{"formula": "tetragonal CuFe2O2F4", "sg": "P42nm, No. 102", "xc": "r2SCAN+U", "volume [Å^3/atom]": 11.1}
{"formula": "tetragonal Ni4Pd11CdSe2", "sg": "P4/mmm, No. 123", "xc": "r²SCAN", "theoretical density [g/cm3]": 10.30, "energy relative to the most stable decomposition products [meV per atom]": 51, "E_coh per atom [eV/atom]": 4.01, "DOS(EF) [per eV per atom]": 0.64}